r2SCAN gives Al<sub>2</sub>Co<sub>5</sub>Mn (I4/mmm, tetragonal) a shear modulus of 114 GPa and a Young's modulus of 285 GPa.
r2SCAN gives Ir<sub>3</sub>Rh (P-6m2, hexagonal) a shear modulus of 143 GPa and a Young's modulus of 377 GPa.
r2SCAN predicts that FeRu16Si15 (Fm-3m) has a density of 8.77 g/cm³, an energy above competing phases of 10 meV/atom, a cohesive energy of 6.11 eV/atom and a states at Fermi level of 0.15 per eV per atom.
r2SCAN predicts that CaCuSi2 (Cmcm) has a surface energy of the lowest termination of the easiest face of 0.86 J/m² and a work function of the lowest termination of the easiest face of 2.92 eV.
r2SCAN gives Ag<sub>3</sub>Pt<sub>7</sub> (Amm2, orthorhombic) a formation energy of 0.02 eV per atom.
G0W0 with spin-orbit coupling gives MoTe6O6F30 (P-1) a computed band gap of 5.38 eV.
r2SCAN+rVV10 predicts that FeKP (P4/nmm, tetragonal) has a formation energy of -0.43 eV per atom.
r2SCAN+rVV10 predicts that In<sub>4</sub>Sb<sub>3</sub>P (I-42m, tetragonal) has a formation energy of -0.22 eV per atom.